Computed values

Calculations on BrCl3GeRb2 in No. 42 with GW (G₀W₀@PBE) yield a computed band-gap energy of 2.58 eV. Calculations on Al5Ba3SnSr2 in No. 187 with r2SCAN meta-GGA (remark: doubtful) yield a N(E) within ~0.4 eV of E_F of 0.381 states/eV per atom. In the lab, BaCu2S2 (Pnma) shows a band gap of 2.3 eV (α). With BEEF-vdW, we obtain for BaCu2S2 in No. 62 a computed maximum gap around the Fermi energy of 1.145 eV and a computed ε(lowest unoccupied) − ε(highest occupied) of 1.145 eV. Calculations on KLi2SbSe4 in I-42m with DFT (PBEsol) yield an elastic tensor component C13 of 15.94 GPa, an elastic tensor component C33 of 23.98 GPa, an elastic tensor component C44 of 12.13 GPa, a Poisson's ratio (Voigt–Reuss–Hill average) of 0.287, a polycrystalline P-wave velocity of 3.183 km/s and a polycrystalline transverse sound velocity of 1.740 km/s. Calculations on Te4Ti3 (110) in No. 12 (10.7 Å slab) with r2SCAN+SOC (remark: doubtful: it includes the strain energy of another functional's geometry) yield a γ_surf of 0.65 J m⁻². With optB88-vdW, we obtain for GaIn3P4 in No. 221 (remark: doubtful: the cell and its end members may not have kept one structure) an energy relative to the composition-weighted average of InP and GaP in their Fm-3m forms of 28.04 meV atom⁻¹. With LDA (VWN), we obtain for antifluorite dimagnesium carbide (111) (12.5 Å slab) a computed smallest direct gap of 0.822 eV. Calculations on a V_Ru^{×} center in Al6Co2Rh3Ru in No. 123 (supercell size: 48 atoms) with r2SCAN meta-GGA yield an avg. 1NN radial relaxation around the defect (+ outward, − inward) of -0.009 Å and a maximum change in position of a host atom of 0.033 Å. Calculations on CsI2KO6 in No. 6 with SOGGA yield a B_0 of 26 GPa. With r2SCAN meta-GGA, we obtain for AlFe2Ga8In in No. 87 a V/N of 16.7 Å^3/atom. Calculations on a Pb_Sb center in a sheet of GeSbTe3 (1 out of 8) with vdW-DF-cx yield a work function φ of 5.05 eV. Calculations on CuIr2Sc3 (110) in No. 123 (8.9 Å slab) with r2SCAN meta-GGA yield a N(E) within ~0.2 eV of E_F of 0.628 states/eV per atom. With PET-MAD-S 1.6 (machine-learned potential), we obtain for Ag2F10MgZn3 in No. 8 a heat of formation of -2.46 eV per atom. Calculations on a Na_Sr center in Ga4Ir2RuSr in No. 166 (1 out of 4) with HSE06 hybrid DFT yield a N(E) within ~0.4 eV of E_F of 0.317 states/eV per atom. Calculations on Cu2LaNi (001) in No. 2 (12.0 Å slab) with GAM (remark: doubtful: it includes the strain energy of another functional's geometry) yield a γ_surf of 1.26 J m⁻². With r2SCANh, we obtain for an As_N center (site 3 of 7) in In3N7Sc4 in No. 44 (1 out of 14) a computed maximum gap around the Fermi energy of 1.309 eV and a computed ε(lowest unoccupied) − ε(highest occupied) of 1.309 eV.